First-principles data

Crystal & Case & Theory & Remark & Quadrupole coupling constant e²qQ/h of ⁷⁵As [MHz] & Spin density integrated over the atom's Voronoi cell [electrons] \\
\hline
GaAs (gallium arsenide) & O-on-As substitution, charge 0, spin 1/2, about C3v symmetry, nucleus: As with 4 Ga at 2.45 to 2.51 Å, 4.57 Å from the atom with the most spin, mean of 6 alike & r2SCAN on HSE06 geometries & this charge is never the stable one & 32.2 & 0.007 \\